Computed values

Within r2SCAN, the oxygen-tungsten pair (O_i–W_In) in InGaZnO4 (No. 10) (Ga/Zn row ordering, q = +1, In site with 6 In–O bonds of 2.17–2.23 Å) is found to have a Bader charge of one Zn atom 3.1 Å from the defect center of 1.35 e, a Bader charge of one O atom 3.3 Å from the defect center of -1.29 e, a mean Bader charge per atom for 4 O atoms lying 3.6 Å from the defect center of -1.30 e, a Bader charge of one Ga atom 3.9 Å from the defect center of 1.94 e and a Bader charge of one O atom 5.4 Å from the defect center of -1.30 e.